Computed values

r2SCAN run on Cd1 Mg2 S4 Zn1 (space group I4̄2m) finished: G-modulus = 23 GPa, Young's modulus (Y) = 61 GPa
r²SCAN+U run on Ge2 O6 Ti1 (space group C2/c) finished: G-modulus = 55 GPa, Young's modulus (Y) = 138 GPa
r²SCAN+rVV10 run on Cs4 In2 S5 (space group P1̄) finished: G-modulus = 8 GPa, Young's modulus (Y) = 21 GPa
r2SCAN run on Ag2 In2 S5 Zn1 (space group C222₁) finished: G-modulus = 18 GPa, Young's modulus (Y) = 49 GPa
r2SCAN run on double perovskite Ca₂InOsO₆ finished: G-modulus = 75 GPa, Young's modulus (Y) = 196 GPa
r2SCAN run on LaPtIn (space group P-62m) finished: G-modulus = 31 GPa, Young's modulus (Y) = 85 GPa
r2SCAN run on Ba1 Cu2 Ge1 (space group Pmmn) finished: G-modulus = 23 GPa, Young's modulus (Y) = 61 GPa
r2SCAN run on Hf1 Rb1 Te2 (space group R3̄m), spin polarisation off finished: G-modulus = 22 GPa, Young's modulus (Y) = 55.4 GPa
r2SCAN run on Ga2 Na1 Zn3 (space group P6/mmm) finished: G-modulus = 18 GPa, Young's modulus (Y) = 49 GPa
r2SCAN run on C2 Ta1 Ti1 (space group I4₁/amd) finished: G-modulus = 225 GPa, Young's modulus (Y) = 542 GPa
r2SCAN run on Hf1 Mo4 Sc1 (space group F4̄3m) finished: G-modulus = 62 GPa, Young's modulus (Y) = 167 GPa
r2SCAN run on Y2Ge3 (space group Immm) finished: G-modulus = 51 GPa, Young's modulus (Y) = 126 GPa